Calculated properties

According to r²SCAN, Ca16PtSi7O32 in P1, triclinic has a shear modulus G of 48 GPa and a Young's modulus E of 123 GPa.
According to r²SCAN, Ti47In16Sn in Cm, monoclinic has a shear modulus G of 39 GPa and a Young's modulus E of 104 GPa.
At the r²SCAN level, Mn2Fe3Ge in P63/mmc, hexagonal shows a shear modulus G of 77 GPa and a Young's modulus E of 191 GPa.
At the r²SCAN level, Ti2Mn3Ge in P63/mmc, hexagonal shows a shear modulus G of 92 GPa and a Young's modulus E of 209 GPa.